compound  space group  system  method  remark  result  measured
LiSi2N3  Cmc2_1  (110)-oriented surface, 13.8 Å film  GGA-PBE  -  valence band maximum below the vacuum level 5.54 eV  -
KMo3S3  P6_3/m  (0001)-oriented surface, 8.8 Å film  GGA-PBE  -  computed electronic band gap 0.17 eV  -
SnGeO4  P-421m  (100) surface, 6.9 Å film  HSE06@PBE  -  E_vac − E_CBM 5.89 eV  -
ordered Hf0.5Zr0.5N  P-3m1  neutral N vacancy (next to 6 Zr), 36-atom cell, from the pure elements  GGA-PBEsol  doubtful  energy of formation 3.44 eV  -
AgAuHg2Te2I2  Pmc2_1  -  r²SCAN  doubtful: it includes the strain energy of another functional's geometry  mixing enthalpy with respect to Pmma AgHgTeI and Pmma AuHgTeI -0.301 meV atom⁻¹  -
ordered PdGe0.5Si0.5  Pmc2_1  Al dopant on a Si site, 1 in 8  r²SCAN  doubtful: it includes the strain energy of another functional's geometry  substitutional energy -0.79 eV  -
orthorhombic NiGe  Pnma  (010) surface, 3.5 Å film  GGA-PBE  -  surface energy γ 1.17 J/m^2  -
tavorite LiHFePO5  -  neutral O vacancy (site 5 of 5), 36-atom cell  GGA-PBE  not the ground state  average outward breathing displacement of the defect's nearest neighbours 0.087 angstrom; maximum displacement of a host atom from its unrelaxed position 0.887 angstrom  -
GaAlTeO6  P-42_1m  (100)-oriented surface, 9.1 Å film  HSE06@PBE  -  computed electronic band gap 2.74 eV  -
KAgTe  P4/nmm  (100)-oriented surface, 7.1 Å film  GGA-PBEsol  -  mean NN distance 2.955 angstrom; height difference between the highest and lowest nuclei in the film 5.140 angstrom; minimum interatomic distance 2.748 angstrom  -
Ti4Si3Ge  Fmmm  Al substituting for Si (next to 4 Si and 8 Ti), 8.33% Al  GGA-PBEsol  -  N(E) within ~0.4 eV of E_F 0.607 states/eV per atom  -
LiCuO2  C2/m  -  GW (G0W0 from PBE)  -  computed electronic band gap 1.67 eV  -
ordered InSe0.5S0.5  Pmn2_1  (100)-oriented surface, 4.1 Å film  PET-OMat-S (machine-learned potential)  -  surface energy γ 0.20 J/m^2  -
BaAl4  I4/mmm  neutral Al vacancy (4-fold site), 25-atom cell  GGA-PBE  -  N(E) within ~0.4 eV of E_F 0.327 states/eV per atom  -
rock-salt NaCl  -  (110)-oriented surface, 10.1 Å film  PBE0@PBE  -  computed electronic band gap 6.29 eV  bulk NaCl (Fm-3m): band gap = 8.6 eV (298 K)
ordered HfGe0.5Si0.5O4  I-4  neutral Hf vacancy (site 1 of 2), 24-atom cell  GGA-PBE  -  total magnetic moment per cell 4 Bohr magnetons; maximum local spin moment 0.573 Bohr magnetons  -